The reaction [C4H9S]* + Ru(tmm)(CO)3 → [C4H9S]Ru(tmm)(CO)2* + CO (Ru(tmm)(CO)3 = tricarbonyl(trimethylenemethane)ruthenium) at a full inhibitor layer of butanethiol (bound by BuSH → C4H9S* + ½ H2; 5.6 per nm²) on clean TiN (100) facet (cell footprint 1.78 nm², gas pressure set to 10 Pa) was studied in transition-state theory on r²SCAN+rVV10 (remark: not checked against measurements; from a constrained structure, not a true saddle; the reference layer relaxed to a lower form; with estimated vibrations), where its log10 of the reaction probability per impingement at T = 250 °C equals -52.5. The reaction [C4H9O3P]H* + MoCl5 → [C4H9O3P]MoCl4* + HCl at a full inhibitor layer of butylphosphonic acid (bound by BuPO3H2 → PC4H10O3* + ½ H2; 5.9 per nm²) on bare Mo(110) (1.54 nm² cell, gas at 10 Pa) was studied in transition-state theory on rev-vdW-DF2//r²SCAN+rVV10 (remark: not checked against measurements; each molecule is taken to wait as the bound ion; from a constrained structure, not a true saddle; with estimated vibrations), where its log10 of the reaction probability per impingement at T = 400 °C equals -33.8. Within transition-state theory on HSE06-D3(BJ)//r²SCAN+rVV10, the reaction O-H* + Hf(NMe2)4 → O-Hf(NMe2)3* + HNMe2 (Hf(NMe2)4 = tetrakis(dimethylamido)hafnium) at a full inhibitor layer of bis(dimethylamino)dimethylsilane (bound by SiMe2(NMe2)2 + H* → SiC4H12N* + C2H7N; 1.8 per nm²), less one molecule per cell, on amorphous Al2O3 with 7.2 OH per nm² (1.11 nm² cell, gas at 10 Pa) (remark: not checked against measurements; one patch of a glass that a learned potential made; the slab has a lower form; with estimated vibrations) is found to have a log10 of the reaction probability per impingement at T = 250 °C of 0.0. The reaction SiH3(NiPr2) → SiH2(NiPr2)* + H* (SiH3(NiPr2) = (diisopropylamino)silane) on clean Ru(0001) (cell footprint 1.01 nm², gas pressure set to 10 Pa) was studied in transition-state theory on optB88-vdW//r²SCAN+rVV10 (remark: r2SCAN+rVV10 missed its lab check on sticking probabilities; a lower, reacted state exists; an upper limit; no saddle was found), where its log10 of the reaction probability per impingement at T = 250 °C equals 0.0. The reaction [C4H10O3P]H* + MoCl5 → [C4H10O3P]MoCl4* + HCl at a full inhibitor layer of butylphosphonic acid (bound by BuPO3H2 → PC4H10O3* + ½ H2; 5.4 per nm²) on clean W(110) (cell footprint 1.48 nm², gas pressure set to 10 Pa) was studied in transition-state theory on r²SCAN+rVV10 (remark: not checked against measurements; each molecule is taken to wait as the bound ion; from a constrained structure, not a true saddle; with estimated vibrations), where its log10 of the reaction probability per impingement at T = 400 °C equals -8.9. Within transition-state theory on r²SCAN+rVV10, the reaction O-H* + Hf(NMe2)4 → O-Hf(NMe2)3* + HNMe2 (Hf(NMe2)4 = tetrakis(dimethylamido)hafnium) at a full inhibitor layer of butanethiol (bound by BuSH + OH* → C4H9S* + H2O; 3.3 per nm²) on a-HfO₂ slab with 6.7 surface OH per nm² (cell footprint 1.19 nm², gas pressure set to 10 Pa) (remark: not checked against measurements; no saddle was found; one patch of a glass that a learned potential made; the products lie above the transition state; with estimated vibrations) is found to have a log10 of the reaction probability per impingement at T = 250 °C of -5.7.